rev-vdW-DF2 gives incoming B atom adsorbed on Ru(0001) with 23.9 B per nm² already on the surface (surface cell area 1.59 nm²) (remark: this method missed its lab check on clean surfaces; the search may have missed a lower arrangement of the layer; the clean surface's cell may differ in width) a change in adsorption energy from the clean surface (positive if weaker) of -0.23 eV.

RPBE//rev-vdW-DF2 gives Mo(CH2CHCH2)Cp(CO)2 adsorbed on Mo(110) precovered with 9.1 O per nm² (surface cell area 1.75 nm²) (remark: the same calculation in rev-vdW-DF2 missed its lab check on clean surfaces; it may split as it lands) a change in adsorption energy from the clean surface (positive if weaker) of 2.22 eV.

RPBE//rev-vdW-DF2 predicts that Rh(CH2CHCH2)3 adsorbed on NH-precovered Rh(211) with 7.9 NH per nm² (surface cell area 1.78 nm²) (remark: the same calculation in rev-vdW-DF2 missed its lab check on clean surfaces; an adsorbed state may be short-lived; it may split as it lands) has a change in adsorption energy from the clean surface (positive if weaker) of 2.71 eV.

r2SCAN+rVV10//rev-vdW-DF2 predicts that SiH2Cl2 adsorbed on the Si-terminated (111) face of C54-type TiSi2 after preadsorption of 5.9 I atoms per nm² (surface cell area 1.36 nm²) (remark: the same calculation in rev-vdW-DF2 missed its lab check on clean surfaces; the surface itself rearranges; the layer rearranges into a lower form than its reference; an adsorbed state may be short-lived; it binds differently on the clean surface) has a change in adsorption energy from the clean surface (positive if weaker) of 0.04 eV.

RPBE//rev-vdW-DF2 gives CH3OH adsorbed on Ir(211) precovered with 1.6 (Cp) per nm² (1.82 nm² cell) (remark: the same calculation in rev-vdW-DF2 missed its lab check on clean surfaces; the clean surface's cell may differ in width) a change in adsorption energy from the clean surface (positive if weaker) of 0.20 eV.